Simulation summary

## MgAl2O4 spinel (space group Fd-3m), Ta(Al)
HSE06 results
shortest Ta–O separation, defect charge +2: 1.97 Å
displacement of Ta from the lattice site in charge state +2: 0.00 Å
shortest Ta–O separation, defect charge +1: 1.98 Å
displacement of Ta from the lattice site in charge state +1: 0.00 Å
shortest Ta–O separation, defect charge 0: 2.08 Å
displacement of Ta from the lattice site in charge state 0: 0.00 Å

## bixbyite La2O3, Ta(La), Wyckoff position 24d, coordinated by 6 O at an average distance of 2.45 Å
r2SCAN results
remark: this charge state isn't settled
shortest Ta–O separation, defect charge +1: 1.96 Å
displacement of Ta from the lattice site in charge state +1: 0.04 Å
shortest Ta–O separation, defect charge 0: 1.93 Å
displacement of Ta from the lattice site in charge state 0: 0.76 Å

## PbZrO3 (space group Pbam), Ta(Zr)
DD-RSH-CAM results
remark: this charge state isn't settled
shortest Ta–O separation, defect charge +1: 1.91 Å
displacement of Ta from the lattice site in charge state +1: 0.02 Å
shortest Ta–O separation, defect charge 0: 1.94 Å
displacement of Ta from the lattice site in charge state 0: 0.06 Å
shortest Ta–O separation, defect charge -3: 1.97 Å
displacement of Ta from the lattice site in charge state -3: 0.37 Å

## wurtzite BeO (space group P63mc), interstitial Ta
HSE06 results
remark: the guest may have taken a host atom's site
shortest Ta–O separation, defect charge +4: 1.86 Å
shortest Ta–O separation, defect charge +3: 1.90 Å
shortest Ta–O separation, defect charge +1: 1.96 Å